First-principles data

compound, case, method, remark, effective correlation energy U [eV]
N on O's site in amorphous In-Ga-Zn oxide (In:Ga:Zn = 3:2:1), "at an O site originally bonded to Ga at 1.88 Å, Zn at 2.15 Å, In at 2.17 Å, Ga at 2.25 Å", r2SCAN, "a learned potential made the glass; not checked against measurements, and a related check on crystals missed; a single hole may be bound too weakly; one site in one model", 0.34